{"formula": "As₂GaIn₃NSb", "sg": "Cm", "xc": "AM05", "remark": "doubtful: it includes the strain energy of another functional's geometry", "mixing enthalpy with respect to Cm In₃GaAs₃Sb and Cm In₃GaN₃Sb [meV/atom]": 115.3}